Calculated properties

Within transition-state theory on HSE06-D3(BJ)//r2SCAN+rVV10, (ethylcyclopentadienyl)(pyrrolyl)ruthenium adsorbed on a full inhibitor layer of bis(dimethylamino)dimethylsilane (bound by SiMe2(NMe2)2 + H* → SiC4H12N* + C2H7N; 0.7 per nm²) on methylated amorphous SiO2 with 2.8 Si-CH3/nm² and 1.4 OH/nm² (model of SiOCH) (supercell area 1.45 nm², p_gas = 10 Pa) (remark: not checked against measurements; one patch of a glass that a learned potential made; the slab may have a lower form; with estimated vibrations) is found to have a lg θeq for molecular adsorption at 250 °C, with no reactions considered of -7.2.